[HSE06 with spin-orbit coupling] rhombohedral Bi3Br2PTe2 (R3m, no. 160): excess of the least direct gap over the band gap with spin-orbit coupling in HSE06 = 0.01 eV, valley splitting of the valence edge in HSE06 = 0.000 meV, share of Rashba's pattern in the conduction edge's spins in HSE06 = 100 %
[HSE06 with spin-orbit coupling] orthorhombic Ba3BiC4F3O12Rb4Se (Pmm2, no. 25): excess of the least direct gap over the band gap with spin-orbit coupling in HSE06 = 0.01 eV
[HSE06 with spin-orbit coupling] monoclinic BiC2O6Rb (P21, no. 4): excess of the least direct gap over the band gap with spin-orbit coupling in HSE06 = 0.05 eV
[HSE06 with spin-orbit coupling] Cs2SrCdBiAs (Pmc21): excess of the least direct gap over the band gap with spin-orbit coupling in HSE06 = 0.00 eV
[HSE06 with spin-orbit coupling] orthorhombic N4O3Sr3W2 (Fmm2, no. 42): excess of the least direct gap over the band gap with spin-orbit coupling in HSE06 = 1.12 eV
[HSE06 with spin-orbit coupling] orthorhombic AsBaBiCdCs2 (Pmc21, no. 26): excess of the least direct gap over the band gap with spin-orbit coupling in HSE06 = 0.00 eV
[HSE06 with spin-orbit coupling] orthorhombic Hg2SeTe2Zn (Imm2, no. 44): excess of the least direct gap over the band gap with spin-orbit coupling in HSE06 = 0.00 eV